DFT results

The (110) face of WGeSi [No. 107] (11.6 Å slab) was studied in PBE, where its surface energy equals 1.95 J/m2.